First-principles data

- InGaPAs (No. 6), +3% (100) biaxial strain: PET-OMat-S (machine-learned potential) strain energy per atom 17.22 meV per atom, average in-plane normal stress (+ tensile, − compressive) 3.499 GPa
- Mg5Co9P7 (magnesium cobalt phosphide) (No. 174), +2% [0001] uniaxial strain: PET-OMat-S (machine-learned potential) strain energy per atom 2.035 meV per atom, uniaxial stress (tension positive) 2.672 GPa
- AuAg3In intermetallic (No. 160), (0001) biaxial strain, ε_∥ = +3%, ε_⊥ = 0: DFT-PBEsol (remark: doubtful) strain energy per atom 20.81 meV per atom
- MgZn2O3 (magnesium zinc oxide) (No. 156), +1.5% (0001) biaxial strain: PBE+D3(BJ) strain energy per atom 3.933 meV per atom, average in-plane normal stress (+ tensile, − compressive) 3.587 GPa
- BaCa2F6 (barium calcium fluoride) (No. 164), -0.8% (0001) biaxial strain: DFT-PBEsol strain energy per atom 0.961 meV per atom, average in-plane normal stress (+ tensile, − compressive) -0.907 GPa
- rock-salt InN (No. 225), -0.8% [001] uniaxial strain: rSCAN strain energy per atom 0.444 meV per atom, uniaxial stress (tension positive) -2.115 GPa
- MgZnO2 (P-6m2), +1.6% uniaxial strain along [0001], other dimensions held: DFT (r2SCAN) strain energy per atom 1.723 meV per atom, uniaxial stress (tension positive) 3.395 GPa
- ZnTe (F-43m), +2.25% biaxial strain in the (001) plane, other dimensions held: DFT-PBE strain energy per atom 6.730 meV per atom, average in-plane normal stress (+ tensile, − compressive) 1.997 GPa
- Na3BiO4 (sodium bismuth oxide) (No. 65), -2.4% (001) biaxial strain: DFT-PBE strain energy per atom 6.576 meV per atom, average in-plane normal stress (+ tensile, − compressive) -3.324 GPa
- willemite-II Si3N4 (I-43d), -1.5% uniaxial strain along [001]: MACE-MPA-0 (machine-learned potential) strain energy per atom 1.714 meV per atom, uniaxial stress (tension positive) -3.711 GPa
- CuCoTiO4 (Imma), -1.5% biaxial strain in the (001) plane, other dimensions held: DFT-PBEsol strain energy per atom 7.252 meV per atom, average in-plane normal stress (+ tensile, − compressive) -7.584 GPa
- BN (Fmm2), +1.5% biaxial strain in the (010) plane: r2SCAN+rVV10 strain energy per atom 13.30 meV per atom, average in-plane normal stress (+ tensile, − compressive) 15.72 GPa
- Ba2SrTi3O9 (Cmmm), +2.4% uniaxial strain along [100]: rigid-ion Morse (force field) strain energy per atom 5.076 meV per atom, uniaxial stress (tension positive) 5.302 GPa
- beta-Ag2Te (P21/c), -3% biaxial strain in the (010) plane: DFT-PBEsol strain energy per atom 15.18 meV per atom, average in-plane normal stress (+ tensile, − compressive) -3.821 GPa
- CdPO3 (R3), +2.4% uniaxial strain along [0001]: DFT-PBEsol strain energy per atom 0.964 meV per atom, uniaxial stress (tension positive) 0.875 GPa
- rhombohedral Al4C3 (No. 166), -3% (0001) biaxial strain: DFT-PBE strain energy per atom 29.88 meV per atom, average in-plane normal stress (+ tensile, − compressive) -14.51 GPa